Computed values

| Crystal | Symmetry | Method | Atomic volume [Å3/atom] |
|---|---|---|---|
| Hf2ZrSiO8 | Pmmm | SevenNet-0 (machine-learned potential) | 11.8 |
| TiZrBa2O6 | Fm-3m | r2SCAN meta-GGA | 13.8 |
| Bi3SbTe6 | Pm | r2SCAN+D3(BJ) | 34.5 |
| Ni6GeSi5 | Pm | SevenNet-0 (machine-learned potential) | 12.0 |
| In3P2As | Imm2 | DFT-LDA | 25.7 |
| GaAlIn2N4 | P3m1 | GFN1-xTB (tight binding) | 14.9 |
| WSSe | P-3m1 | PBE+D3(BJ) | 18.6 |
| Mg2STe | P3m1 | r2SCAN meta-GGA | 27.8 |
| lanthanum yttrium oxide | P3m1 | MACE-MPA-0 (machine-learned potential) | 15.3 |
| SnGeSSe | Pm | rev-vdW-DF2 | 24.2 |
| Sn2GeSi5 | Amm2 | GFN1-xTB (tight binding) | 24.5 |
| NiFeTe2 | P-3m1 | PET-OMat-S (machine-learned potential) | 17.8 |
| Hg5CdSe6 | Pm | Stillinger-Weber (force field) | 28.1 |
| In4TeSeS2 | Cm | PET-MAD-S 1.6+D3(BJ) (machine-learned potential) | 29.5 |
| bismuth oxytelluride | C2/m | SevenNet-l3i5 (machine-learned potential) | 20.8 |
| Al2GaPAs2 | Imm2 | GFN1-xTB (tight binding) | 22.0 |